Computed values

When the reaction CH3CH2OH* → CH3CH2O* + H* on W(110) is calculated with optB88-vdW//rev-vdW-DF2 (remark: not checked against measurements), the reaction energy (each species adsorbed separately) is -1.50 eV.

We ran rev-vdW-DF2 on dissociation of adsorbed SiH3OC(CH3)(CHC(CH3)(O)) into adsorbed SiH2OC(CH3)(CHC(CH3)(O)) and an adsorbed H atom on the (10-15) surface of Ru (remark: this method missed its lab check; it probably has a faster way to split; no saddle, as the path falls straight to the products; a reactant or product has no intact minimum) and found that its energy of the proposed path's top relative to the gas-phase reactant is -1.52 eV.

When a bilayer of H-MoSTe (S-Mo-Te from the bottom) on WSe2 in AbA CaC stacking (sites lettered from the bottom, anions in capitals, strained to a common lattice) is calculated with RPA@PBEsol on r2SCAN+rVV10 geometries (remark: not checked against measurements; sensitive to the layer spacing, which this method didn't relax), the energy relative to AbA BcB stacking is 11.41 meV per unit cell.

We ran ωB97M-V/C-PCM//B3LYP-D4 on the aqueous cleavage of the B-O bond of B(OH)2-OSi(OH)3 (a cluster model of borosilicate glass) by F⁻ (3 further explicit waters, etchant at 1 mol/L, an alternative to the lowest path found, associative path) (remark: this method missed its lab check) and found that its Gibbs energy barrier at 25 °C (largest rise from the reactants or any minimum reached first) is 81.0 kJ/mol.

We ran transition-state theory on ωB97M-V//r2SCAN+rVV10 on HfCl4 adsorbed on a full inhibitor layer of benzotriazole (bound by benzotriazole + NH2* → C6H4N3* + NH3; 3.4 per nm²), less one molecule per cell, on a-Si3N4 slab terminated by NH2 (4.3 nm⁻²) and NH (4.3 nm⁻²) (1.16 nm² cell) (remark: not checked against measurements; one patch of a glass that a learned potential made; the slab has a lower form; with estimated vibrations) and found that its Arrhenius activation energy of molecular desorption (250 °C) is 1.58 eV, its log10 of the rate constant of molecular desorption in s⁻¹ (150 °C) is 0.0, its log10 of the rate constant of molecular desorption in s⁻¹ (250 °C) is 3.6 and its log10 of the rate constant of molecular desorption in s⁻¹ (350 °C) is 6.0.

We ran HSE06//r2SCAN+rVV10 on the removal of one surface atom as H2O(g) on HBr-modified wurtzite ZnO(10-10) (6.0 molecules/nm² adsorbed on the clean surface) (1.34 nm² cell) (remark: not checked against measurements; a rebuilt layer, which a real surface needn't reach; an upper bound) and found that its removal energy (at the easiest site found, with any ligands taken from the surface) is 0.96 eV.

When HBr on the chlorinated (-111) surface of monoclinic HfO2, carrying 2.3 terminal and 6.9 bridging Cl per nm² (coverage 0.76 per nm², intact) is calculated with r2SCAN+rVV10, the net Bader charge on the adsorbate is -0.02 e and the vacuum level shift on adsorption is 0.19 eV.

We ran ωB97M-V//r2SCAN+rVV10 on the reaction Ga* + 3 F* + 2 Hacac(g) → GaF(acac)2(g) + 2 HF(g) at the added Ga atom (originally bonded to 6 F) on GaF3(01-12) with a single extra GaF3 formula unit (2.01 nm² cell) (remark: r2SCAN+rVV10 missed its lab check on which materials etch) and found that its overall reaction energy per atom removed is 1.62 eV.